First-principles data

DFT-r2SCAN run on Cs2Ti4O9 (cesium tetratitanate) (space group C2/m), (100) surface plane finished: ionization potential = 3.8 eV